DFT results

According to HSE06, a (11-20) slab of Al3InN2P2 in P3m1, trigonal (8.8 Å film) has a calculated E_gap of 1.16 eV.